Simulation summary

At the HSE06 level, an As vacancy with 2 added H near the interface of Al2O3 on As-terminated GaAs(001) (0.7 Å below the upper Al2O3/As-terminated GaAs(001) interface (interface 1), in the GaAs) (remark: one site in one model; this method missed its lab check) shows a transition level above valence band of GaAs (+1/-1) of 0.43 eV. According to HISS, interstitial H in the near-interface region of the HfO2/GaAs(110) system (0.0 Å into the GaAs from interface 2, the lower (110) face of GaAs against HfO2, bonded to 1 H at charge +1, bonded to 1 Hf at charge -1) (remark: one site in one model; a metastable level in HSE06; the defect moves or rebonds away from this site; the same calculation in HSE06 missed its lab check) has a transition level above valence band of GaAs (+1/0) of 1.50 eV and a transition level above valence band of GaAs (0/-1) of 0.60 eV. According to r2SCAN, an As vacancy near the interface of pseudomorphic Al0.25Ga0.75As on GaAs(001) (3.5 Å into the GaAs from interface 1, at a site bonded to 4 Ga) (remark: one site in one model; the defect moves or rebonds away from this site; not converged with the cell's size; the same calculation in HSE06 missed its lab check) has a transition level above valence band of GaAs (-1/-3) of 0.62 eV.